First-principles data

formula, symmetry, system, functional, remark, result, measured
tetragonal CdAs2, I4_122, (2 1 1) surface, r2SCAN meta-GGA, perhaps lowered by a distortion, γ_surf 0.5 J/m2, -
orthorhombic OsTc5Re3Ge, Amm2, -, r2SCAN meta-GGA, -, mass density 15.20 g/cc; energy relative to competing phases 35 meV/atom; E_coh 6.63 eV atom⁻¹; D(EF) 0.71 per eV per atom, -
ZnAl2B2ON4, P21, -, r2SCAN meta-GGA, -, mass density 3.54 g/cc; energy relative to competing phases 180 meV/atom; E_coh 5.68 eV atom⁻¹, -
V2GaSn, P4/nmm, -, r2SCAN meta-GGA, -, mass density 7.21 g/cc; energy relative to competing phases 152 meV/atom; E_coh 3.92 eV atom⁻¹; D(EF) 0.35 per eV per atom, -
orthorhombic Au36Cs35, Pmm2, (1 2 0) surface, r2SCAN meta-GGA, -, γ_surf 0.2 J/m2, -
AgMn2InTe4, I-42m, -, r2SCAN+rVV10, -, mass density 5.46 g/cc; energy relative to competing phases 14 meV/atom; E_coh 3.28 eV atom⁻¹, -
hexagonal Ni3ScH, P6_3/mmc, -, r2SCAN meta-GGA, -, net magnetization 0.0 μB/atom, -
monoclinic AlCuTeSe, Cc, -, r2SCAN meta-GGA, -, ΔHf -0.6 eV atom⁻¹, -
rhombohedral MoFe3O6, R-3, -, r2SCAN+U, -, V/N 11 Å³ per atom, -
trigonal As3F, P-3, -, r2SCAN+rVV10, -, mass density 4.15 g/cc; energy relative to competing phases 30 meV/atom; E_coh 3.25 eV atom⁻¹, -
rhombohedral Al3Mg3N5, R-3m, -, HSE06 hybrid DFT, -, theoretical lowest direct bandgap 2.57 eV; mass density 3.01 g/cc; energy relative to competing phases 106 meV/atom, Al3Mg3N5 (hexagonal): density 3.05 g/cm³
triclinic HgGeMoBr6, P-1, -, r2SCAN+rVV10, -, ΔHf -0.6 eV atom⁻¹, -
orthorhombic ZnCo, C222_1, -, r2SCAN meta-GGA, -, rigidity modulus 57 GPa; Young modulus 151 GPa, -
InTiO3, P-1, -, r2SCAN+U, -, ΔHf -2.5 eV atom⁻¹, -
tetragonal PtRhCo6, P4/mmm, -, r2SCAN meta-GGA, -, mass density 11.21 g/cc; energy relative to competing phases 25 meV/atom; E_coh 4.98 eV atom⁻¹; D(EF) 0.65 per eV per atom, -
orthorhombic MnCuSiO4, F222, -, r2SCAN+U, -, ΔHf -2.1 eV atom⁻¹, -
monoclinic Sc2CaSrO5, P2_1/c, -, r2SCAN meta-GGA, -, V/N 13 Å³ per atom, -
gamma-Ca2SiO4, Pnma, -, r2SCAN meta-GGA, -, net magnetization 0.0 μB/atom, -
monoclinic RhSF, P2/m, -, r2SCAN meta-GGA, -, mass density 5.16 g/cc; E_coh 3.90 eV atom⁻¹; D(EF) 0.424 per eV per atom, -
CuTiS2, P3m1, "double counting: fixed, bands: r2scan, kelvin: 600", "r2SCAN+DMFT at 600 K with a fixed double counting, paramagnetic", -, paramagnetic DMFT band gap 0.0 eV; maximum single-axis long-lived local moment of the paramagnetic phase from DMFT 0.50 μ_B; largest instantaneous local magnetic moment along one axis from DMFT 1.56 μ_B, -
Ta7Bi, Pm-3, -, r2SCAN meta-GGA, -, rigidity modulus 95.8 GPa; Young modulus 247 GPa, -
trigonal Ga3CrHf4N, P-31m, -, r2SCAN meta-GGA, -, ΔHf -0.8 eV atom⁻¹, -
trigonal Mo2BeZnN4, P3m1, -, r2SCAN meta-GGA, -, K0 274 GPa, -
orthorhombic HfMnLaO5, Pna2_1, -, r2SCAN+U, -, ΔHf -3.3 eV atom⁻¹, -